Simulation summary

crystal, symmetry, method, magnetic moment per atom [μ_B/atom]
Mg₃Mn₂Co₇, R3̄m, r²SCAN, 1.54
NiIr2, Immm, r²SCAN, 0.00
Sc₃AsTe₃, P2₁/m, r²SCAN, 0.00
LiCa3Zr3TaO12, P21, r²SCAN, 0.00